Calculated properties

When TiVO₄ (space group C222₁, No. 20) is calculated with HSEsol, the max. atomic spin moment m_s is 0.864 Bohr magnetons.

We ran DFT-r2SCAN on the (11-20) surface of InGaNAs (space group P3m1) (7.5 Å film) and found that its ionisation energy is 5.3 eV.

We ran DFT-PBEsol on a Heusler Rh₂CuSn(110) slab (6.5 Å film) and found that its DOS near E_F (about ±0.2 eV) is 0.891 states/eV per atom.

We ran r2SCAN+D3(BJ)-ATM on VTlF₂ (space group R3̄m, No. 166) (remark: doubtful: it includes the strain energy of another functional's geometry) and found that its E_form is -2.1 eV atom⁻¹.

When a neutral Mo vacancy in W3MoS4Se2Te2 (space group P3m1) (48-atom cell, from the pure elements) is calculated with r2SCAN+D3(BJ), the ΔE_f is 6.6 eV.

When a Sb substitutional on Ge in La₃GeS₂ (space group P3̄m1, No. 164) (1 in 4) is calculated with PET-OMat-S (machine-learned potential), the substitution energy is -0.7 eV.

We ran HISS on Te substituting for Bi in Cu2BiO4 (space group C2/c) (1 in 4) and found that its net spin magnetization integrated over the cell is 5 Bohr magnetons and its max. atomic spin moment m_s is 0.745 Bohr magnetons.

When a Ga substitutional on Fe in cubic BaFeO₃ (space group Pm3̄m, No. 221) (1 in 7) is calculated with DFT-HSE06 (remark: doubtful: it includes the strain energy of another functional's geometry), the substitution energy is -0.3 eV.